compound & symmetry & theory & result \\
\hline
sodalite-type Ca$_{4}$Al$_{6}$O$_{13}$ & - & r²SCAN & band gap's slope at 300 K (by vibrations at a fixed lattice) -0.80 meV/K; band gap's zero point shift (by vibrations at a fixed lattice) -821 meV; band gap's shift at 300 K (by vibrations at a fixed lattice) -976 meV \\
Ag3 Cr1 F1 O4 & P$\bar{4}$3m, No. 215 & r²SCAN & energy above hull 12 meV/atom; cohesive energy 3.86 eV/atom; density 5.97 g/cm³ \\